Calculated properties

[HSE06] baddeleyite (zirconium dioxide), carbon-for-oxygen substitution next to an yttrium-for-zirconium substitution, charge +2, spin 1/2, on the O site with 3 Zr at a mean 2.09 Å, about C1 symmetry, nucleus: Zr with 7 O at 2.10 to 2.23 Å, 2.93 Å from the atom with the most spin: CQ(⁹¹Zr) = 21.6 MHz, quadrupolar asymmetry parameter ηQ = 0.47, spin density integrated over the atom's Voronoi cell = 0.011 electrons, local s-channel spin population (PAW-sphere projection) = 0.002 electrons, atomic p spin population ρp (PAW sphere) = 0.001 electrons, atomic d spin population ρd (PAW sphere) = 0.007 electrons